compound; space group; system; functional; remark; ionization energy [eV]
MgCd2SeTe2; Cm; (010) surface, 9.0 Å film; HSE06@PBE; -; 6.12
β-PtI2; -; (001) surface plane, 10.0 Å slab; DFT-PBEsol; -; 5.73
Cd3SeTe2; Imm2; (010) surface, 20.2 Å film; HSE06@PBE; -; 5.73
rhombohedral LiSbTe2; No. 166; (11-20) surface plane, 8.5 Å slab; MS2; -; 4.71
rhombohedral BaCaF4; No. 166; (11-20) surface plane, 6.3 Å slab; PW91; -; 5.82
orthorhombic Ga5P2As3; No. 44; (100) surface plane, 7.9 Å slab; DFT-PBE; -; 5.03
HfZr2Se6; -; 2D sheet; RPBE; -; 5.31
monoclinic Ga2O3; -; (100) surface plane, 18.2 Å slab; PBE0@PBE; -; 8.79
monoclinic WMo2S6; No. 8; 2D sheet, 1L; HSE06@PBE; -; 6.02
monoclinic SnSiO4; No. 7; (010) surface plane, 10.7 Å slab; DFT-PBEsol; -; 7.97
monoclinic W2Mo2S5Se3; No. 8; 2D sheet, 1L; HSE06@PBE; doubtful; 5.45
rhombohedral RbScO2; No. 166; (11-20) surface plane, 4.8 Å slab; DFT (LDA); -; 3.72